First-principles data

crystal & symmetry & case & theory & remark & change in relaxed ideal work of fracture per Ni atom (energy at the new surface minus that in the bulk, negative if embrittling) [eV] & relative change in relaxed work of separation with respect to the pure crystal [%] & relaxed work of separation W$_{sep}$ (both surfaces combined) [J/m^2] \\
\hline
AlN & P6$_{3}$mc & decohesion at a (10$\bar{1}$0) layer of interstitial nickel atoms, WZ phase, Ni coverage of the plane 1.62 nm⁻² = 1 per 4 primitive surface cells, cell charge q = 0, interlayer distance at the cut 1.79 Å, both surfaces Al–N terminated & PBEsol on rescaled r2SCAN geometries & not checked against measurements; may be of another magnetic state; may depend on the slab's thickness & -2.59 & -14.3 & 4.02 \\